polar orthorhombic (Pca21) HfO2 with Mg on 6.25% of the cation sites and compensating vacancies on 3.12% of the O sites, stress-free, one quasi-random Hf30Mg2O62 cell
functional: r²SCAN+rVV10
volume per cation site: 33.07 Å³
d_polar, anion average, referenced to fluorite sites: 0.249 angstrom

amorphous Ta2O5 with 4.7×10¹⁴ OH/cm², bis(ethylcyclopentadienyl)ruthenium adsorbed on a full inhibitor layer of acetylacetone (enol) (bound by Hacac + OH* → C5H7O2* + H2O; 3.1 per nm²), less one molecule per cell,, 1.27 nm² cell, gas at 10 Pa
functional: transition-state theory on r²SCAN+rVV10
remark: not checked against measurements; one patch of a glass that a learned potential made; the slab has a lower form; with estimated vibrations
log10 of the equilibrium fractional coverage of the molecular (non-dissociated) precursor state at 250 °C, ignoring its reactions: -4.4

gaseous PtOF2⁻, doublet, anion of: difluorooxoplatinum
functional: ωB97X-D3(BJ)
Pt–O distance: 1.748 angstrom
central atom–ligand distance d(Pt–F): 1.953 angstrom
angle F-Pt-F: 77 deg
smallest F–Pt–O bond angle: 141 deg
largest ∠F–Pt–O: 142 deg

sapphire (Al2O3), C_O, charge +1, spin 1/2, about C1 symmetry, nucleus: Al with 5 O at 1.81 to 2.06 Å, 2.41 Å from the atom with the most spin
functional: HSE06 hybrid DFT
remark: this charge is never the stable one; the isotropic part lacks core polarization
²⁷Al isotropic hyperfine coupling constant: 10.1 MHz
axial part b of the aluminum-27 hyperfine interaction (A∥ = A_iso + 2b): 5.17 MHz

the gas-phase dissociative ionization e⁻ + GaH2(NiPr2) → GaH(NiPr2)⁺ + H + 2 e⁻
functional: ωB97M-V//ωB97X-D3(BJ)
remark: not checked against measurements
thermodynamic threshold energy at 0 K: 9.31 eV

Sr2Pd3P3 (#71), r2SCAN structure, axes a < b < c
functional: r2SCAN meta-GGA
ballistic conductance per unit area across the (001) plane: 0.153 ×10¹⁵ S/m²
ballistic conductance per unit area across the (100) plane: 0.306 ×10¹⁵ S/m²
ballistic conductance per unit area across the (010) plane: 0.289 ×10¹⁵ S/m²
ballistic conductance per unit area across the (110) plane: 0.327 ×10¹⁵ S/m²
ballistic conductance per unit area across the (101) plane: 0.306 ×10¹⁵ S/m²
ballistic conductance per unit area across the (011) plane: 0.288 ×10¹⁵ S/m²

antiparallel HfS2 bilayer at the midpoint of the sliding path from AbC AcB to AbC BaC, under a vertical pressure of 4 GPa, sites lettered from the bottom, anions in capitals
functional: r²SCAN+rVV10
remark: not checked against measurements
enthalpy relative to the AbC AcB stacking configuration: 33.40 meV per unit cell
vertical distance between the nearest atomic planes of adjacent layers: 2.798 angstrom

amorphous In-Ga-Zn-O (In:Ga:Zn = 5:1:6), Zn atom (bonded to 4 O; 3.39 Å from the defect) at an O vacancy holding one H (charge +1; as H on metal; the missing O was bonded to 3 In; nearest metals In at 2.1 Å, In at 2.3 Å, In at 2.6 Å, In at 2.9 Å and In at 3.3 Å)
functional: LAK on r²SCAN geometries
remark: such values missed their lab check; a learned potential made the glass
⁶⁷Zn C_Q: 25.4 MHz

atomic O adlayer on Al-terminated Al3Ti(110), 1.4 nm² cell
functional: rev-vdW-DF2
remark: the surface itself rearranges; lies above a mixture of thinner and denser layers in rev-vdW-DF2
work function for an areal density of 8.6 adsorbates per nm²: 4.85 eV
work function for an areal density of 10.7 adsorbates per nm²: 4.84 eV

amorphous Si2N2O surface with 1.7 NH2/nm², 3.4 OH/nm² and 3.4 NH/nm², etch step (*NH)2(*O)SiF + HF(g) + H2O(g) → (*NH)2SiF2 + *OH + H2O(g) (HF breaking the Si-O back bond, with H2O as the proton's relay), at the Si that starts bonded to F at 1.59, O at 1.64, N at 1.69 and N at 1.71 Å, whose 1.64 Å bond breaks, 1.18 nm² cell
functional: rev-vdW-DF2//r²SCAN+rVV10
remark: not checked against measurements; its edge-sharing tetrahedra may be unusually reactive; one patch of a glass that a learned potential made; one site of one small amorphous model; the surface is metastable, as it has a lower form
reaction energy ΔEr (free reactants → free products): -0.73 eV
ΔE (separated reactants → adsorbed products): -1.24 eV
energy required to desorb the volatile reaction product: 0.52 eV

one Rh atom adsorbed on the (0001) face of Ru whose fcc hollows are saturated with H
functional: rev-vdW-DF2
remark: the same calculation in r2SCAN+rVV10 missed its lab check on barriers; it has partly or wholly broken a bond of the surface
ΔE_hop, easy direction: 0.404 eV

In dangling bond (backed by two As and one O) with added OH near the interface of HfO2 on In-terminated InAs(001), 0.2 Å into the InAs from interface 1, the upper cation-terminated (001) face of InAs against HfO2
functional: HISS
remark: one site in one model; shallow levels aren't counted; a lower structure may be missing; the passivant also bonds to other atoms; a nearby site is lower; a lower state of another sort isn't counted
equilibrium defect charge state across the full band gap of InAs: 0.00 e

monoclinic ZrO2 (P21/c), F on O's site next to N on O's site, in its lowest form at each charge
functional: HSE06 hybrid DFT
remark: not checked against measurements
acceptor ionization energy (0/-): 5.23 eV
linear pressure coefficient of ε(0/-1) − E_VBM: 11 meV/GPa
shift per unit pressure of the (0/-1) trap depth measured from the conduction band edge, EC − ET: -15 meV/GPa

2nd Si-N scission intermediate (Si nitride model cluster: Si(NH2)3-N(SiH3)2, etchant: H3PO4, solvent: water), 3 further explicit waters, etchant at 1 mol/L, associative path; at this point: adduct
functional: B3LYP-D4/C-PCM
distance between the central Si and the leaving N: 1.748 angstrom
Si–O bond distance (new bond): 1.664 angstrom
entering group–reaction centre–leaving group bond angle: 111 deg

amorphous InGaZnO4 of low density (4.75 g/cm³), In atom (bonded to 5 O at 2.08 to 2.41 Å), defect-free, quenched sample 8
functional: HSE06 on r²SCAN geometries
remark: such values missed their lab check, which had only other elements; a learned potential made the glass
indium-115 quadrupolar coupling C_Q: -168 MHz

gaseous ZrO(OH)⁺, singlet, cation of: hydroxooxozirconium
functional: ωB97X-D3(BJ)
min. Zr-O distance (centre to ligand): 1.692 angstrom
maximum Zr–O distance (central atom to ligand): 1.881 angstrom
angle O-Zr-O: 108 deg

amorphous Al2O3 on amorphous InGaZn4O7, O atom (bonded to 3 Al at 1.76 to 1.84 Å; 2.2 Å from the defect's centre; 3.6 Å into the amorphous Al2O3 from the interface) at an O vacancy (charge 0; 5.1 Å into the amorphous Al2O3 from the interface) in a stack
functional: r²SCAN ΔSCF on HSE06 geometries
remark: atoms' shifts narrowly missed their lab check; one small model of the interface
O 1s binding energy shift with respect to the same atom without the defect: 0.20 eV

rutile GeO2 (P42/mnm), vacancy of Ge next to interstitial H, charge -2, spin 1/2, about Cs symmetry, nucleus: O with 2 Ge at 1.78 Å, 2.79 Å from the atom with the most spin, mean of 2 alike
functional: r²SCAN on HSE06 geometries
Voronoi atomic spin population ρ: 0.035 electrons

Sc2Ni (#227), r2SCAN structure
functional: PBEsol + Boltzmann transport with a constant mean free path
remark: not checked against measurements
orbital MR (B ⊥ I, Bλ = 100 T nm, three-axis average): 2.7 %
orbital MR (B ⊥ I, Bλ = 1000 T nm, three-axis average): 57 %
longitudinal orbital magnetoresistance Δρ/ρ at Bℓ = 100 T nm, averaged over three axes: 1.2 %
longitudinal orbital magnetoresistance Δρ/ρ at Bℓ = 1000 T nm, averaged over three axes: 16 %

[TiO(C2H3O2)(OH)2(H2O)2]- in aqueous media, distorted octahedral, singlet, ligand bound by 1 carboxyl O; ligand, in any protonation state: acetate
functional: ωB97M-V/SMD//B3LYP-D4 with no outer waters
highest occupied molecular orbital (HOMO) energy: -10.209 eV
LUMO energy (may be a diffuse state): 0.775 eV
ΔG_solv (implicit solvent): -334.0 kJ mol⁻¹
magnitude of the dipole moment with the center of mass as origin: 10.68 D

Si at the coincidence interface of Ru(0001) with β-Si3N4(0001), one solute atom per 1.58 nm², matched at 25:3 surface cells, rotated by 30°, Si3N4 strained by 2.6% and 2.6%
functional: r2SCAN meta-GGA
remark: this method missed its lab check; an idealized interface, with no sites tried inside the Si3N4
Rice-Wang embrittlement energy per solute atom, signed negative for embrittlers and positive for cohesion enhancers, solute ending up on the Ru fracture surface: -0.10 eV
ΔW_sep per unit area, solute staying with the Ru slab on separation: -0.01 J m⁻²

complex formation equilibrium [Cr(H2O)6]³⁺ + C2O4²⁻ ⇄ [Cr(C2O4)(H2O)4]⁺ + 2 H2O in aqueous medium, ligand, in any protonation state: oxalate
functional: r²SCAN-D4/SMD//B3LYP-D4 with 12 explicit outer waters
remark: the same calculation in ωB97M-V/SMD missed its lab check; the method's mean absolute error on like measurements is 1.9 log units
log10 of the stability constant at 25 °C: 11.3

substrate-free Hf0.5Zr0.5O2 film with a thickness of 8 cation layers, cut parallel to the (110) plane of the polar Pca21 crystal, polar axis c, Hf and Zr in alternate planes, with 1 × (O replaced by NH) on each face per 37 Å² cell
functional: HSE06 on r²SCAN+rVV10 geometries
remark: not checked against measurements; sensitive to the arrangement of H
absolute electrostatic potential energy difference between the vacuum regions on either side of the slab: 0.00 eV
ionization potential change ΔI compared with the bare slab (bulk valence band top to vacuum level, both faces averaged): -0.12 eV

reaction Al(CH3CH(CH2)CH3)3* + Co(tmeda)Cl2* → Al(CH3CH(CH2)CH3)3Cl* + Co(tmeda)Cl* on Al/Co-terminated CoAl(110), tmeda: tetramethylethylenediamine
functional: optB88-vdW//rev-vdW-DF2
remark: this method puts whole depositions too far uphill
reaction energy with each species adsorbed separately: -0.57 eV

reaction of OH⁻ with the SiGe oxide model cluster Ge(OH)3-OSiH3 in water that breaks the Ge–O bond, 3 further explicit waters, etchant at 1 mol/L, associative path
functional: PBE0-D3(BJ)/SMD//B3LYP-D4
remark: this method missed its lab check
G(reactant complex) − G(separated reactants) at 25 °C: -7.9 kJ mol⁻¹
Gibbs free energy of the first transition state (Ge-O bond formation and H transfer) relative to the separated reactants at 25 °C: 22.4 kJ mol⁻¹
free energy of the adduct intermediate relative to the isolated reactants at 25 °C: -18.9 kJ mol⁻¹
G_rel(TS2) at 25 °C (Ge–O bond rupture, isolated reactants = 0): 5.6 kJ mol⁻¹
ΔG of the product complex vs. separated reactants (25 °C): -21.0 kJ mol⁻¹

CH3CH2CH3/C54-TiSi2(131) (Si/Ti-terminated, axis convention a < b < c)
functional: optB88-vdW//rev-vdW-DF2
remark: the same calculation in rev-vdW-DF2 missed its lab check on binding energies
ΔG_ads (harmonic approximation, 200 °C, 10 Pa): 0.42 eV
ΔG_ads (harmonic approximation, 300 °C, 10 Pa): 0.64 eV
ΔG_ads (harmonic approximation, 400 °C, 10 Pa): 0.87 eV

adlayer of atomic Si on Si-terminated tetragonal WSi2(112), 1.24 nm² cell
functional: rev-vdW-DF2
remark: not checked against measurements
E_form per adsorbate (mean, 0.8 nm⁻², reference states SiH4(g), H2(g)): -0.16 eV
E_form per adsorbate (mean, 2.4 nm⁻², reference states SiH4(g), H2(g)): -0.16 eV
E_form per adsorbate (mean, 4.8 nm⁻², reference states SiH4(g), H2(g)): -0.19 eV
E_form per adsorbate (mean, 12.1 nm⁻², reference states SiH4(g), H2(g)): -0.07 eV

gas-phase dissociative electron attachment e⁻ + SiCl3(NEtMe) → SiCl2(NEtMe)⁻ + Cl
functional: B2GP-PLYP-D3(BJ)//ωB97X-D3(BJ)
remark: not checked against measurements
thermodynamic threshold energy at 0 K: 2.46 eV

(100) surface of Si0.5Ge0.5 in the 2×1 reconstruction with one H at each end of every dimer, etch step (*Ge)(*GeH)(*Si)SiH + HF(g) → (*Ge)(*GeH)SiHF + *SiH (HF breaking the Si-Si back bond), at the Si that starts bonded to H at 1.49, Si at 2.36, Ge at 2.40 and Ge at 2.45 Å, whose 2.36 Å bond breaks, 1.22 nm² cell
functional: HSE06-D3(BJ)//r²SCAN+rVV10 with a ωB97M-V cluster correction
remark: not checked against measurements; one random arrangement of the alloy
reactant adsorption energy (negative if bound): -0.19 eV
reaction energy ΔEr (product relative to isolated reactants): -0.65 eV

SiO2 on Si0.75Ge0.25(001) strained to Si, Si atom (bonded to 2 O at 1.64 to 1.65 Å and 2 Si at 2.33 to 2.35 Å; 3.9 Å from the defect's centre; 0.8 Å into the Si0.75Ge0.25 from the interface) at interstitial H (charge +1; 1.4 Å into the amorphous SiO2 from the interface) in a stack
functional: r²SCAN ΔSCF on HSE06 geometries
remark: atoms' shifts narrowly missed their lab check; one small model of the interface; the alloy is an ordered stand-in; the frozen core made Si's shifts 12% too large in test molecules
Si 2p XPS peak shift towards higher binding energy from the mean peak position inside defect-free Si0.75Ge0.25: 2.26 eV

a-SiO2 surface, OH coverage 4.1 nm⁻², reaction O-H* + SiMe3(OMe) → O-SiMe2(OMe)* + CH4 (first ligand exchange), 1.45 nm² cell
functional: HSE06-D3(BJ)//r²SCAN+rVV10
remark: r2SCAN+rVV10 missed its lab check on barriers; a higher saddle may lie on the way; one patch of a glass that a learned potential made; the reference surface relaxed to a lower form
transition-state energy relative to the adsorbed state: 1.93 eV
ETS − E(separated reactants): 0.82 eV
reverse barrier height with respect to the products in their adsorbed state: 2.73 eV
overall energy barrier including desorption (largest rise from any state to a later one): 1.93 eV

Si-terminated CoSi2(111) surface with one Si atom at 1.5 Å depth replaced by Zr
functional: BEEF-vdW on rescaled rev-vdW-DF2 geometries
remark: the same calculation in rev-vdW-DF2 missed its lab check on pure metals; the thin clean slab is slightly more stable with its upper planes slid
substitution energy of Zr for Si relative to bulk Zr and bulk Si: 0.49 eV
segregation energy E_seg with respect to the same type of site at a depth of 6.1 Å (negative if this site is favoured): -0.04 eV